With r2SCAN meta-GGA, we obtain for V5CP2 (space group Pbam, No. 55) a real permittivity ε′ at 633 nm of -0.39 and an ε″(633 nm) of 27. With r2SCAN meta-GGA, we obtain for Zn10AgZr (space group Pmmm, No. 47) a real permittivity ε′ at 633 nm of 8.6 and an ε″(633 nm) of 24. With r2SCAN meta-GGA, we obtain for ZnCu4Y (space group F-43m, No. 216) a real permittivity ε′ at 633 nm of -13 and an ε″(633 nm) of 30. With r2SCAN+rVV10, we obtain for LaBaTe2 (space group P63/mmc, No. 194) a real permittivity ε′ at 633 nm of 3.3 and an ε″(633 nm) of 1.7. Calculations on Rh6BSb2 (space group C2/m, No. 12) with r2SCAN meta-GGA yield a real permittivity ε′ at 633 nm of -6.3 and an ε″(633 nm) of 39. With r2SCAN meta-GGA, we obtain for AlAg2 (space group Pnma, No. 62) a real permittivity ε′ at 633 nm of -13 and an ε″(633 nm) of 16. Calculations on Y2Ni3PtP4 (space group P-4m2) with r2SCAN meta-GGA yield a real permittivity ε′ at 633 nm of 2.6 and an ε″(633 nm) of 19. Calculations on Zn2Y6Sb (space group Immm, No. 71) with r2SCAN meta-GGA yield a real permittivity ε′ at 633 nm of -2.0 and an ε″(633 nm) of 15. Calculations on Ga4Yb (space group C2/m, No. 12) with r2SCAN meta-GGA yield a real permittivity ε′ at 633 nm of 3.5 and an ε″(633 nm) of 28. With r2SCAN meta-GGA, we obtain for Ir4YSi2 (space group P42/mnm, No. 136) a real permittivity ε′ at 633 nm of 8.1 and an ε″(633 nm) of 22. Calculations on La5RuTe4 (space group I4/m) with r2SCAN+rVV10 yield a real permittivity ε′ at 633 nm of 10 and an ε″(633 nm) of 5.4. With r2SCAN meta-GGA, we obtain for YMg3Ag2 (space group C2/m) a real permittivity ε′ at 633 nm of -12 and an ε″(633 nm) of 16. Calculations on HfCuGa5 (space group P4/mmm) with r2SCAN meta-GGA yield a real permittivity ε′ at 633 nm of -11 and an ε″(633 nm) of 28. With r2SCAN meta-GGA, we obtain for Ta2ScC2 (space group C2/c, No. 15) a real permittivity ε′ at 633 nm of -0.34 and an ε″(633 nm) of 17. Calculations on Ni4Hf3Sc (space group Pm, No. 6) with r2SCAN meta-GGA yield a real permittivity ε′ at 633 nm of 0.58 and an ε″(633 nm) of 22. With r2SCAN meta-GGA, we obtain for SnAlNi (space group F-43m, No. 216) a real permittivity ε′ at 633 nm of 5.3 and an ε″(633 nm) of 6.8.